First-principles data

Compound, Space group, Case, Method, net magnetic moment μ [μB/atom]
Hf2ZrVN4, Pmmm, -, HISS, 0.28
Mn1 Nb3 Si2 Sn2, "P-6m2, No. 187", in the unit cell of Nb3TiSi2Sn2, DFT-PBEsol, 0.24
Ca2NiO4, I4/mmm, spins alternating (001) planes, DFT-PBEsol, 0.00
Ni1 Sn5 U1, "P4/mmm, No. 123", -, DFT-HSE06, 0.38